DFT results

| crystal | space group | system | experimental value | theory | remark | result |
|---|---|---|---|---|---|---|
| monoclinic C₆H₁₄N₄O₆ | P2₁/c, monoclinic | biaxially strained by +3% in the (100) plane | - | LDA | doubtful | harmonic average of the effective mass of holes over crystal directions 5.865 mₑ |
| monoclinic Al₂In₃PSb₄ | C2, monoclinic | biaxially strained by -3% in the (001) plane | - | PBEsol | - | harmonic average of the effective mass of holes over crystal directions 0.123 mₑ; ΔE vs. the undeformed cell 16.36 meV atom⁻¹; half-trace of the in-plane stress tensor (compression negative) -2.806 GPa |
| monoclinic AlRbP | C2/m, monoclinic | +0.8% uniaxial strain parallel to [010] | - | GLLB-SC | - | harmonic average of the effective mass of holes over crystal directions 0.572 mₑ |
| tetragonal VCa₂O₄ | I4̄2d, tetragonal | ferromagnetically ordered | - | r2SCAN | - | harmonic average of the effective mass of holes over crystal directions 2.576 mₑ; maximum site-projected spin moment 0.901 Bohr magnetons; median energy of optical transitions 7.608 eV |
| orthorhombic SnZnBeGeP₄ | Aem2, orthorhombic | - | - | vdW-DF2 | - | harmonic average of the effective mass of holes over crystal directions 0.223 mₑ |
| SnReF6 | R-3 | - | - | r2SCAN | - | harmonic average of the effective mass of holes over crystal directions 2.611 mₑ; maximum site-projected spin moment 2.423 Bohr magnetons |
| KMn2Cl7 | Cmmm | - | - | HSE06 | not the ground state; doubtful | harmonic average of the effective mass of holes over crystal directions 1.781 mₑ |
| LaCuOS | P4/nmm | - | - | SCAN+rVV10 | - | harmonic average of the effective mass of holes over crystal directions 0.874 mₑ |
| W3S2Se4 | P3m1 | +1.5% uniaxial strain along [11-20], other dimensions held | - | GFN1-xTB (tight binding) | doubtful: it relaxed to a cell whose proportions differ from the given one's by over 8% | harmonic average of the effective mass of holes over crystal directions 0.917 mₑ; ΔE vs. the undeformed cell 2.375 meV atom⁻¹; uniaxial stress (+ tensile, − compressive) 2.639 GPa |
| cubic GaP | Pa3̄, cubic | - | GaP (F-43m): hole mass 0.5 m_e (mean value) | PBEsol | doubtful: the gap is so narrow that the bands may be inverted | harmonic average of the effective mass of holes over crystal directions 0.086 mₑ |
| monoclinic Sn₂Na₄Ba₂SeS₅Te₂ | Cm, monoclinic | - | - | PBEsol | - | harmonic average of the effective mass of holes over crystal directions 1.254 mₑ |
| cubic perovskite NiTlF₃ | - | - | - | HSE06 | - | harmonic average of the effective mass of holes over crystal directions 1.602 mₑ; maximum site-projected spin moment 1.800 Bohr magnetons |
| Li3SbS3 | R-3 | +2% biaxial strain in the (0001) plane, other dimensions held | - | r2SCAN | - | harmonic average of the effective mass of holes over crystal directions 0.858 mₑ; ΔE vs. the undeformed cell 3.235 meV atom⁻¹; half-trace of the in-plane stress tensor (compression negative) 1.214 GPa |
| alpha-AlAgO₂ | - | - | - | WC | doubtful | harmonic average of the effective mass of holes over crystal directions 1.226 mₑ |
| monoclinic Zr₂HfS₃Se₃ | Cm, monoclinic | biaxially strained by -0.8% in the (001) plane | - | HLE16 | - | harmonic average of the effective mass of holes over crystal directions 0.394 mₑ |
| Zn2Si2P3Bi | C2 | - | - | r2SCAN+D3(BJ)+SOC | - | harmonic average of the effective mass of holes over crystal directions 0.215 mₑ |
| monoclinic Pb₃GeTeSSe₂ | C2/m, monoclinic | in the Pb₃SnTeSSe₂ lattice | - | r2SCAN | doubtful | harmonic average of the effective mass of holes over crystal directions 0.156 mₑ |
| orthorhombic Na₄ZnMgSi₂Se₈ | Amm2, orthorhombic | - | - | PBEsol | doubtful | harmonic average of the effective mass of holes over crystal directions 1.007 mₑ |
| trigonal NiPb₂F₆ | P3̄m1, trigonal | - | - | rSCAN | doubtful | harmonic average of the effective mass of holes over crystal directions 6.043 mₑ |
| rhombohedral Al₂In₃P₅ | R3m, rhombohedral | biaxially strained by -2% in the (112̄0) plane | - | PBEsol | - | harmonic average of the effective mass of holes over crystal directions 0.247 mₑ; ΔE vs. the undeformed cell 8.393 meV atom⁻¹; half-trace of the in-plane stress tensor (compression negative) -2.906 GPa |
| monoclinic C₁₁H₇N | P2₁, monoclinic | biaxially strained by +0.75% in the (001) plane | - | rVV10 | doubtful: the cell isn't fully relaxed | harmonic average of the effective mass of holes over crystal directions 2.884 mₑ; ΔE vs. the undeformed cell 0.114 meV atom⁻¹; half-trace of the in-plane stress tensor (compression negative) 0.137 GPa |
| PbAg2C2O6 | P-3 | - | - | r2SCAN+rVV10 | - | harmonic average of the effective mass of holes over crystal directions 3.230 mₑ |
| tetragonal CrCs₂F₄ | I4/mmm, tetragonal | - | - | HSEsol | not the ground state; doubtful | harmonic average of the effective mass of holes over crystal directions 4.641 mₑ |
| cubic TaPb₂ScO₆ | Fm3̄m, cubic | at a pressure of 3 GPa | - | r2SCAN | - | harmonic average of the effective mass of holes over crystal directions 0.490 mₑ |